DFT results

According to B2GP-PLYP-D3(BJ)//ωB97X-D3(BJ), the electron-induced dipolar dissociation of gaseous RuOBr into Br⁻ and RuO⁺ (remark: not checked against measurements; a ground state's spin is unsure) has a 0 K thermochemical threshold energy of 8.31 eV.